First-principles data

compound	symmetry	system	method	remark	result	lab value
ZrSnS2Se2	-	freestanding sheet, uniaxial ε = +2% along the shortest lattice translation	optB88-vdW	doubtful: the cells may differ in a second way, such as a distortion that only some of them made, so their differences needn't come from the stated change	uniaxial stress as force per unit width (positive for tension) 1.021 N/m	-
GeSi3	Imm2	+1.5% biaxial strain in the (010) plane, other dimensions held	Tersoff (force field)	-	lowest q = 0 optical phonon frequency ν_opt (minus sign if imaginary) 130.7 cm^-1	-
TaMo2	I4/mmm	-	PET-OMat-S (machine-learned potential)	without LO-TO splitting	highest-frequency Γ mode without LO–TO splitting 265 cm^-1	-
Co2ZrSi2	I4/mmm, tetragonal	-	LDA	-	lowest q = 0 optical phonon frequency ν_opt (minus sign if imaginary) 177.0 cm^-1	-
Ir2Pt2GeSi3	Pm, monoclinic	-	r2SCAN	-	E_form -0.70 eV/atom	-
Gd2TiN3	Immm, orthorhombic	-	PBEsol	-	largest Ti–ligand distance in the first coordination shell 2.358 angstrom	-
CaCl2	Fm-3m, cubic	under +1.12% shear between [110] and [001]	HSE06@PBE	-	computed energy gap 6.41 eV	unstrained CaCl2 (Pnnm): band gap 10.5 eV (single crystal, XPS and quantum yield)
TiTa4Ru5	P4/mmm, tetragonal	-	PBEsol	-	E_form -0.38 eV/atom	-